{"formula": "rutile SnO2", "sg": "P42/mnm", "case": "N on O's site, charge +1, spin 1, about Cs symmetry, nucleus: Sn with 6 O at 2.06 to 2.08 Å, 3.6 Å from the atom with the most spin", "xc": "PBEsol on HSE06 geometries", "remark": "this charge is never the stable one; the isotropic part lacks core polarization", "isotropic ¹¹⁹Sn hyperfine coupling constant A_iso [MHz]": 34.0, "A_dip(¹¹⁹Sn) (A∥ = A_iso + 2A_dip) [MHz]": -0.73}